DFT results

r2SCAN gives MgCd2Zn3S6 (P3m1) a formation energy of -1.02 eV/atom.
HSE06 predicts that CoPtAl2 (Pmc2_1) (remark: doubtful: the cell's symmetry or starting geometry may have kept it from a lower structure) has a formation energy of -0.54 eV/atom.